Simulation summary

1. O8Ru3Si (space group Immm, #71): PBEsol average bond length from Ru to its 6 closest atoms 1.960 Å